DFT results

Within rev-vdW-DF2, the reaction MoH2(EtCp)2* → MoH2(cyclo[C(CH2CH2)CHCHCHCH])(EtCp)* + H* on Mo(110) precovered with 9.1 O per nm² (1.75 nm² cell) is found to have a C-H distance in the transition state (breaking bond) of 1.53 Å, a magnitude of the transition state's imaginary frequency (rigid slab) of 1032 cm-1, a net Bader charge on the adsorbate in the transition state of -1.15 e and a zero-point correction to the forward barrier of -0.09 eV.
Within rev-vdW-DF2, CH3CH2OH* → CH3CHOH* + H* on Rh(111) precovered with 3.0 PF3/nm² (supercell area of 1.01 nm²) is found to have a C-H distance in the transition state (breaking bond) of 1.50 Å, a magnitude of the transition state's imaginary frequency (rigid slab) of 886 cm-1, a net Bader charge on the adsorbate in the transition state of 0.10 e and a zero-point correction to the forward barrier of -0.17 eV.
Within rev-vdW-DF2, cyclo[CCCH2CH2CCHCH2CH2]* + * → cyclo[CCCH2CH2CCCH2CH2]* + H* over Ir(100) is found to have a C-H distance in the transition state (breaking bond) of 1.46 Å, a magnitude of the transition state's imaginary frequency (rigid slab) of 639 cm-1, a net Bader charge on the adsorbate in the transition state of -0.56 e and a zero-point correction to the forward barrier of -0.13 eV.
Within rev-vdW-DF2, the reaction CH3C(CH2)CH3* → CH3C(CH2)CH2* + H* on Al-terminated Ni2Al3(10-11) is found to have a C-H distance in the transition state (breaking bond) of 1.74 Å, a magnitude of the transition state's imaginary frequency (rigid slab) of 680 cm-1, a net Bader charge on the adsorbate in the transition state of -1.44 e and a zero-point correction to the forward barrier of -0.14 eV.